a single Ru adatom on W(110) with Pb in a quarter of its top layer | transition-state theory on RPBE with r2SCAN+rVV10's prefactor (remark: not checked against measurements; the adatom is metastable, as it's lower once it enters or rearranges the surface; the added element's arrangement is assumed; the prefactor is assumed, and may be tenfold off) | site-exchange rate per path with a top-layer atom, 25 °C: 2.9e-07 s⁻¹ | site-exchange rate per path with a top-layer atom, 100 °C: 0.0016 s⁻¹ | site-exchange rate per path with a top-layer atom, 250 °C: 32 s⁻¹ | site-exchange rate per path with a top-layer atom, 400 °C: 7500 s⁻¹
single Mo atom adsorbed on Mo(100) | transition-state theory on r2SCAN+rVV10 with PBEsol's prefactor (remark: this method missed its lab check on barriers; the search for paths was incomplete; a lower route may have been missed; a saddle lies slightly off the traced path; probably depends on the cell's size; the slab's magnetism may be an artefact; the prefactor is assumed, and may be tenfold off) | site-exchange rate per path with a top-layer atom, 25 °C: 2.9e-14 s⁻¹ | site-exchange rate per path with a top-layer atom, 100 °C: 5e-09 s⁻¹ | site-exchange rate per path with a top-layer atom, 250 °C: 0.0046 s⁻¹ | site-exchange rate per path with a top-layer atom, 400 °C: 9.4 s⁻¹
isolated Cu adatom on Cu(100) with 0.25 ML of Ag substituted into the surface layer | transition-state theory on r2SCAN+rVV10 (remark: not checked against measurements; the added element's arrangement is assumed; the prefactor is assumed, and may be tenfold off) | site-exchange rate per path with a top-layer atom, 25 °C: 3500 s⁻¹ | site-exchange rate per path with a top-layer atom, 100 °C: 240000 s⁻¹ | site-exchange rate per path with a top-layer atom, 250 °C: 3.1e+07 s⁻¹ | site-exchange rate per path with a top-layer atom, 400 °C: 4.5e+08 s⁻¹
a single Ir adatom on Ta(100) | transition-state theory on RPBE with r2SCAN+rVV10's prefactor (remark: the same calculation in r2SCAN+rVV10 missed its lab check on barriers; the prefactor is assumed, and may be tenfold off) | site-exchange rate per path with a top-layer atom, 25 °C: 1.6e-22 s⁻¹ | site-exchange rate per path with a top-layer atom, 100 °C: 1.2e-15 s⁻¹ | site-exchange rate per path with a top-layer atom, 250 °C: 8.2e-08 s⁻¹ | site-exchange rate per path with a top-layer atom, 400 °C: 0.0018 s⁻¹
single Mo adatom on Ru(0001) with 0.25 ML Ag substituted into the top layer | transition-state theory on RPBE with PBEsol's prefactor (remark: not checked against measurements; the added element's arrangement is assumed; the prefactor is assumed, and may be tenfold off) | site-exchange rate per path with a top-layer atom, 25 °C: 1.3e-17 s⁻¹ | site-exchange rate per path with a top-layer atom, 100 °C: 1e-11 s⁻¹ | site-exchange rate per path with a top-layer atom, 250 °C: 5.6e-05 s⁻¹ | site-exchange rate per path with a top-layer atom, 400 °C: 0.31 s⁻¹
a single Rh adatom on Rh(110) | transition-state theory on r2SCAN+rVV10 with PBEsol's prefactor (remark: this method missed its lab check on barriers; functionals disagree on its spin; the slab's magnetism may be an artefact; the prefactor is assumed, and may be tenfold off) | site-exchange rate per path with a top-layer atom, 25 °C: 0.048 s⁻¹ | site-exchange rate per path with a top-layer atom, 100 °C: 25 s⁻¹ | site-exchange rate per path with a top-layer atom, 250 °C: 30000 s⁻¹ | site-exchange rate per path with a top-layer atom, 400 °C: 1.5e+06 s⁻¹
isolated Ir adatom on Ir(111) with 0.25 ML of Ag substituted into the surface layer | transition-state theory on RPBE with r2SCAN+rVV10's prefactor (remark: not checked against measurements; the added element's arrangement is assumed; the prefactor is assumed, and may be tenfold off) | site-exchange rate per path with a top-layer atom, 25 °C: 0.00037 s⁻¹ | site-exchange rate per path with a top-layer atom, 100 °C: 0.59 s⁻¹ | site-exchange rate per path with a top-layer atom, 250 °C: 2600 s⁻¹ | site-exchange rate per path with a top-layer atom, 400 °C: 280000 s⁻¹
single Cu adatom on Co(0001) with 0.25 ML Bi substituted into the top layer | transition-state theory on r2SCAN+rVV10 with RPBE's prefactor (remark: not checked against measurements; the adatom is metastable, as it's lower once it enters or rearranges the surface; the added element's arrangement is assumed; the prefactor is assumed, and may be tenfold off) | site-exchange rate per path with a top-layer atom, 25 °C: 6.4 s⁻¹ | site-exchange rate per path with a top-layer atom, 100 °C: 1300 s⁻¹ | site-exchange rate per path with a top-layer atom, 250 °C: 560000 s⁻¹ | site-exchange rate per path with a top-layer atom, 400 °C: 1.6e+07 s⁻¹